Simulation summary

crystal; space group; case; functional; ionization potential (IP) [eV]
(01-1)-oriented CuSeO3 surface; #2; outermost layer Se (out of SeO), subsurface O, a half layer of Cu, O (out of SeO) and O, from the bulk band edges; r²SCAN; 6.17
(10-10)-oriented La3AuSiS7 surface; #173; outermost layer S, subsurface S and La, from the bulk band edges; r²SCAN; 5.64
(310)-oriented cubic CsGeBr3 surface; -; outermost layer a half layer of CsGeBr, subsurface 2 Br, from the bulk band edges; r2SCAN+rVV10; 4.07
(102)-oriented Cu2InBSe4 surface; #82; outermost layer Se, subsurface Cu2InBSe2, from the bulk band edges; HSE06; 5.70
(10-1)-oriented HfTiO4 surface; #13; outermost layer O, subsurface HfTiO2, from the bulk band edges; HSE06; 7.47
(001)-oriented Sr4Mn3O10 surface; #64; outermost layer a half layer of O, subsurface SrMnO2, from the bulk band edges; r2SCAN+U; 6.39
PtSnSe; Pca21; (021) surface, ending in half a plane of Se over Pt, from the bulk band edges; HSE06; 5.54
Ca2V2O7(O2); #15; (001)-oriented surface, outermost layer O, subsurface O, from the bulk band edges; HSE06; 8.42